DFT results

We ran SevenNet-0 (machine-learned potential) on a (1 1 0)-oriented surface of AlIr3V2 in P4/mmm, tetragonal (3.9 Å film) and found that its surface energy γ is 1.7 J m-2.

We ran HISS on a (1 1 0)-oriented surface of cubic FeGaMn2 (6.0 Å film) (remark: doubtful: it includes the strain energy of another functional's geometry) and found that its surface energy γ is 0.7 J m-2.

When a Cd-for-Au substitution (Cd_Au) in AuC2Li in P-6m2, hexagonal (1 in 12) is calculated with r2SCAN meta-GGA, the energy of substitution is 0.5 eV.

When Hg2Rh in P4/mmm, tetragonal is calculated with DFT-LDA, the DOS within ~0.4 eV of EF is 0.420 states/eV per atom.

We ran PET-MAD-S 1.6 (machine-learned potential) on a (1 1 0)-oriented surface of MoNbPd4 in Pmmm, orthorhombic (6.8 Å film) and found that its surface energy γ is 2.0 J m-2.

When a Ga-for-Al substitution (Ga_Al) (next to 6 Al and 6 Ta) in Al2C4Ta5Ti in P3m1, trigonal (1 in 8) is calculated with DFT (PBEsol), the DOS within ~0.4 eV of EF is 0.289 states/eV per atom.

We ran DFT (PBEsol) on Ge2HfTi2 in P4/mbm, tetragonal and found that its bulk modulus B0 is 141 GPa.

When Hg substituting for Zn (4-fold site) in Ca2Zn3GaGe4 in C222 (1 in 9) is calculated with HISS, the DOS within ~0.4 eV of EF is 0.159 states/eV per atom.

When CoI4Rb2 in P21/m, monoclinic is calculated with r2SCAN meta-GGA, the cell parameter a is 7.708 Å, the cell parameter along the b axis is 8.166 Å and the c is 10.42 Å.

We ran r2SCAN meta-GGA on Cd substituting for Zn in ZnBr2 in I-42d (1 in 10) and found that its energy of substitution is 0.2 eV.

We ran SevenNet-0+D3(BJ) (machine-learned potential) on Bi substituting for Ti in Mg2TiO4 in P4122 (1 in 4) and found that its energy of substitution is 7.0 eV.

We ran DFT (PBEsol) on a (0 0 1)-oriented surface of AlCo2Cu2 in I4/mmm, tetragonal (7.1 Å film) and found that its net magnetic moment μ is 0.3 μB/atom.